We ran r²SCAN on tetragonal CaIr2ZnSi [P4/nmm] and found that its theoretical band gap is 0.00 eV.
We ran HSE on Ni6PdO8 [Fm-3m] and found that its theoretical band gap is 3.22 eV.
When orthorhombic NaInBr4 [P212121] is calculated with HSE, the theoretical band gap is 3.92 eV.
When Dy3WO6(BO3) [P63] is calculated with r²SCAN (remark: 4f levels left out), the theoretical band gap is 3.80 eV.
We ran HSE on monoclinic LaGdCl3 [C2/m] and found that its theoretical band gap is 0.81 eV.
When orthorhombic Ce2Np2S7 [Imm2] is calculated with HSE, the theoretical band gap is 0.85 eV.
When cubic ordered Cs0.5K1.5O [Pn-3m] is calculated with HSE, the theoretical band gap is 2.73 eV.
When Ba3ScSn2O9 [P-3m1] is calculated with HSE, the theoretical band gap is 0.00 eV.
We ran r²SCAN on Sr2Mg6Ge3 [P-62m] and found that its theoretical band gap is 0.00 eV.
When orthorhombic Pb2(CO3)F2 [Pbcn] is calculated with HSE, the theoretical band gap is 4.91 eV.
When tetragonal CaMg30NiO32 [P4/mmm] is calculated with HSE, the theoretical band gap is 5.63 eV.
We ran HSE on Sr2CoPtO6 [P21/c] and found that its theoretical band gap is 0.41 eV.
We ran HSE on tetragonal Rb2KNbOF5 [I4mm] and found that its theoretical band gap is 2.88 eV.
We ran HSE on TaFeNiAl [F-43m] and found that its theoretical band gap is 0.00 eV.
When 8H perovskite NaBa4Ru3O12 is calculated with r²SCAN, the theoretical band gap is 1.11 eV.
When Y2MgTe4 [C2/m] is calculated with HSE, the theoretical band gap is 1.54 eV.
We ran r2SCAN+rVV10 on cubic AgZr2Se4 [Fd-3m] and found that its theoretical band gap is 0.00 eV.
We ran HSE on monoclinic Ba2NbVS6 [C2/m] and found that its theoretical band gap is 1.09 eV.
When monoclinic silver tetrafluoroaurate (AgAuF4) [C2/c] is calculated with HSE, the theoretical band gap is 3.18 eV.
When AlUTiO6 [P-31c] is calculated with HSE, the theoretical band gap is 3.55 eV.
We ran HSE on C8H6Br2CdN4 [Cmcm] and found that its theoretical band gap is 2.79 eV.
We ran HSE on Ta3Cr8Ga [P3m1] and found that its theoretical band gap is 0.00 eV.
When Na2AgSbCl6 [R3] is calculated with r2SCAN+rVV10, the theoretical band gap is 2.71 eV.
When monoclinic KAuTe3 [C2/c] is calculated with r2SCAN+rVV10, the theoretical band gap is 0.80 eV.